Computed values

crystal, symmetry, system, theory, remark, "shortest B–O bond length, q = +3 [Å]", boron displacement from the lattice site in the +3 charge state [Å]
ordered inverse spinel zinc orthostannate, P4122, B substitutional on Sn, r2SCAN meta-GGA, this charge state isn't settled, 1.45, 0.77